First-principles data

the reaction H2O* → OH* + H* on Ru(0001) precovered with 0.6 cymene per nm², 1.59 nm² cell, cymene: p-cymene
functional: rev-vdW-DF2
remark: this method missed its lab check on clean surfaces' barriers; any barrier to entering the layer is left out
transition-state energy relative to the gas-phase reactant: 0.07 eV

chd* → cyclo[CH₂CHCHCHCHCH]* + H* on Rh(111) at a CO precoverage of 7.9 nm⁻², 1.01 nm² cell, chd: 1,3-cyclohexadiene
functional: RPBE//rev-vdW-DF2
remark: the reactant is unbound in this method, so this means little
barrier height from the adsorbed reactant to the transition state: 0.37 eV

bcc W Σ5 (310)[001] symmetrical tilt grain boundary with Zn impurity, substituted for W where the boundary is most open, one solute atom per 0.79 nm² of grain boundary
functional: r²SCAN
remark: this method missed its lab check
E_seg relative to a substitutional site in bulk W (negative if bound): -0.18 eV

polar Pca2₁ ZrO₂ with cation-site fractions of 6.25% La and 6.25% Ta, (001) thin film, in-plane biaxial strain +2%, one Zr₂₈La₂Ta₂O₆₄ quasirandom supercell, homogeneous ferroelectric switching along the Pbcm path in which O²⁻ penetrates the cation planes
functional: GGA-PBEsol
remark: the same calculation in r2SCAN+rVV10 missed its lab check; real films switch at far lower fields
intrinsic coercive field for forward switching, from the steepest slope of the energy path: 14.0 MV/cm
homogeneous-switching coercive field from the path's steepest slope, backward: 14.2 MV/cm

fluorinated monoclinic HfO₂(-111) surface at a F coverage of 18.3 nm⁻², reaction Hf(hfac)3* + F* → Hf vacancy + HfF(hfac)3(g) at a top Hf atom (originally bonded to 6 F; already out on the surface, 6.3 Å from its lattice site), for a reconstructed variant of the surface, lateral cell area 1.31 nm²
functional: rev-vdW-DF2//r²SCAN+rVV10
remark: not checked against measurements; crowded by its periodic images; the surface has many rebuilt forms, and lower ones may exist; the surface is metastable, as it has a lower form
energy required for desorption of the etch product: 2.05 eV

(001) face of silicon (2×1 structure, rest of the surface covered with H), band of the symmetric Ge-H stretch of GeH3 bonded to Ge (one mode per cell) at the reacting site after the step Ge2H6(g) → Ge2H5* + H* (at the two atoms of one dimer (bare Si and bare Ge)), supercell cross-section 2.4 nm²
functional: GGA-PBEsol
remark: the product may have lower forms
harm. freq.: 2046 1/cm

a-GaZnO (Ga:Zn = 1:1), O atom (neighbours Ga at 1.88 Å (which has 4 O), Zn at 1.91 Å (4 O), Zn at 1.94 Å (4 O), Zn at 2.35 Å (4 O); 2.41 Å from the defect) at interstitial H (charge -1; as H on metal; nearest metals Zn at 1.7 Å, Ga at 1.8 Å, Zn at 2.6 Å, Ga at 2.7 Å and Zn at 2.7 Å)
functional: r²SCAN ΔSCF
remark: not checked against measurements; a learned potential made the glass; usually not the lowest form at this charge; without the cell's charged background, about 0.2 eV higher per unit of positive charge
O 1s XPS binding energy shift vs. the mean over O atoms in the defect-free film: -0.52 eV

GaP, substitutional N on the P site adjacent to substitutional Cd on the Ga site, lowest-energy configuration for each charge state
functional: DD-r²SCAN
remark: not checked against measurements
lowest principal elastic dipole moment at charge -1 and EF = Ev (positive sign: defect expands the lattice): -8.0 eV
P2 (principal elastic dipole components ordered P1 ≤ P2 ≤ P3, positive = expansive), q = -1, EF = E_VBM: -8.0 eV
maximum principal elastic dipole, charge -1, EF − E_VBM = 0 (positive for expansion): -5.0 eV

anatase (TiO₂), Ti vacancy, total magnetic moment 2 μB for q = 0 and 1 μB for q = -1, metastable configuration at q = 0
functional: HSE
remark: one charge is never the lowest (negative U); from an extrapolated curve; such values missed their lab check
relaxation energy in charge state 0, from the equilibrium geometry of charge state -1: 1.39 eV

amorphous WSi₂ with one W atom replaced by Au, unweighted average over sites
functional: r²SCAN
remark: not checked against measurements; a learned potential made the glass; some hops differ from the host atom's; sites were chosen for an easy hop of the host's atom
vacancy binding energy, Eb, with a neighbouring W vacancy (positive if attractive): 0.66 eV
Q − Q_self for the vacancy hop, with W as the self-diffusing atom (barrier difference less binding): -1.81 eV

amorphous SiO2 with 4.1 OH per nm², band of the C-H stretch of CH3 bonded to C (one mode per cell) at the reacting site before the step (O)2Hf(NEtMe)2* + H2O → (O)2Hf(NEtMe)(OH)* + HNEtMe (earlier: Hf(NEtMe)4 binds at O-H and loses NEtMe as HNEtMe, then the grafted group loses NEtMe as HNEtMe to another O-H), 1.5 nm² cell
functional: GGA-PBEsol
remark: not checked against measurements; one small patch, and a learned potential made the glass
surface-normal component of the infrared intensity per cell: 0.1 km/mol

aqueous cleavage of the Ge-O bond of Ge(OH)3-OSiH3 (a cluster model of SiGe's oxide) by oxalic acid, 3 additional explicit H₂O, etchant at 1 mol L⁻¹, associative reaction path
functional: PBE0-D3(BJ)/SMD//B3LYP-D4
remark: this method missed its lab check; the change with temperature is unreliable
log10 k (Eyring, per bond, k in s⁻¹, 80 °C, 1 M etchant): 3.3

amorphous Ga-Zn oxide (Ga:Zn = 1:5), O atom (bonded to 4 Zn; to 5 Zn without the defect; 2.54 Å from the defect) at an O vacancy (charge +2; the missing O was bonded to 1 Ga and 2 Zn; nearest metals Ga at 2.4 Å, Zn at 2.7 Å, Zn at 2.7 Å, Zn at 2.7 Å and Zn at 2.8 Å)
functional: r²SCAN
remark: not checked against measurements; a learned potential made the glass; without the cell's charged background, about 0.2 eV higher per unit of positive charge; with the core hole its sign may differ
O 1s XPS binding energy shift (initial-state approximation) referenced to the mean of all O sites in the defect-free film: 0.42 eV
initial-state oxygen 1s core-electron binding energy minus that of the same atom without the defect: 0.24 eV

amorphous InGaZnO_x (In/Ga/Zn molar ratio 3/2/1), Zn atom (bonded to 4 O; 2.91 Å from the defect) at interstitial H (charge +1; as a hydroxyl; nearest metals Ga at 2.4 Å, Zn at 2.5 Å, Ga at 2.8 Å, Zn at 2.9 Å and Ga at 3.1 Å)
functional: HSE06 on r²SCAN geometries
remark: such values missed their lab check; a learned potential made the glass
⁶⁷Zn NQCC (C_Q): -22.9 MHz

Y on Ru's site in amorphous Ru80P20, mean over sites
functional: RPBE on r²SCAN geometries
remark: not checked against measurements; a learned potential made the glass
energy of substitution with Y and Ru chemical potentials taken from the bulk elements: -0.54 eV

rock salt AlN with Ga on 12.5% of the cation sites and Gd on 12.5% of the cation sites, stress-free, one quasi-random Al36Ga6Gd6N48 cell
functional: r²SCAN+rVV10
ECN(Al): 5.5
mean bond length at Al sites: 2.046 Å
ECN(Gd): 5.9
mean bond length at Gd sites: 2.294 Å
ECN(Ga): 5.5
mean bond length at Ga sites: 2.096 Å

a-WO₃, reaction W-O + HF → W-F + H-O of one molecule with one W-O bond, encounter complex before reaction at one typical 1.94 Å bond, first shell of attacked W: 6 O, of departing O: 2 W, angle at O 121°
functional: r²SCAN+rVV10
remark: a learned potential made the glass; its cells are open ones, with large voids
QTAIM charge of the attacked W center: 3.04 e
q_Bader(leaving O): -1.02 e
QTAIM charge of the molecule's F atom: -0.78 e
partial charge (Bader) on the transferred H: 0.76 e

Ge vacancy near the SiO₂/Ge(001) interface, 3.4 Å on the Ge side of interface 1, site bonded to 4 Ge atoms
functional: HSE
remark: one site in one model; one charge is only metastable; not converged with the cell's size; this method missed its lab check
vertical trap level ET − EV(Ge) for charge -2 → -3: 0.91 eV
Franck-Condon shift in the final state of the -2 → -3 charge transition: 0.11 eV
vertical trap level ET − EV(Ge) for charge -3 → -2: 0.74 eV
Franck-Condon shift in the final state of the -3 → -2 charge transition: 0.06 eV
mass-weighted distortion ΔQ (-2/-3): 2.2 amu^½ Å

amorphous InGaZnO_x (In/Ga/Zn molar ratio 1/1/4), O atom (bonded to 1 In and 3 Zn; 2.79 Å from the defect) at interstitial H (charge -1; as H on metal; nearest metals Zn at 1.7 Å, In at 2.0 Å, Zn at 2.8 Å, In at 3.3 Å and Zn at 3.4 Å)
functional: HSE06 on r²SCAN geometries
remark: such values missed their lab check; a learned potential made the glass; usually not the lowest form at this charge; the sign means little, as η is near 1
oxygen-17 quadrupolar coupling C_Q: -1.93 MHz

CH2CCHCCH adsorbed on Al/Cu-terminated η2-CuAl(001) (axes b < c < a)
functional: rev-vdW-DF2
remark: this method missed its lab check
ΔE_ads (negative for stable adsorption): -3.08 eV
formation energy with CH₄(g) and H₂(g) as reference states: 6.29 eV

reconstruction of clean monoclinic HfO₂(001) in which 2 Br were then put in place of O at 0.9 per nm², recoil ejection of HfBr from the surface, kick along the outward normal to the group HfBr as a whole with ligands that it shared with its neighbours, which has 4 Hf-O and 1 Hf-Br bonds to the surface and whose Hf lies 1.93 Å below the highest atom, 1.06 nm² cell at 0 K, one trajectory after a recoil of 22.05 eV, the departing fragment being the kicked atoms with any ligands that hung on them, less any that have broken away
functional: r²SCAN molecular dynamics
greatest force pulling the departing fragment back: 5.91 eV/Å
rise of the departing fragment at the greatest force: 1.55 Å

reaction RhCl₃(g) + SiHCl₃(g) → Rh(SiCl₃)Cl₂(g) + HCl(g)
functional: CCSD(T)//ωB97X-D3(BJ)
remark: not checked against measurements; a ground state's spin is unsure; its basis overbinds saddles with such heavy atoms, so the barrier is probably too low
activation enthalpy at 298 K relative to the separated reactants on the singlet surface: -74.1 kJ/mol

Hf-doped Mo(111) (one substitutional dopant, site 5.2 Å below the surface)
functional: BEEF-vdW on rescaled rev-vdW-DF2 geometries
remark: the same calculation in rev-vdW-DF2 missed its lab check on pure metals
substitution energy of Hf for Mo relative to bulk Hf and bulk Mo: -0.13 eV

Cl_i in a-Ga₂O₃, avg. over sites
functional: DD-PBE0
remark: a learned potential made the glass; not checked against measurements; a lower hop is often missed; one hop doesn't show how mobile it is
smallest single-hop migration energy barrier for Cl at charge -1: 1.84 eV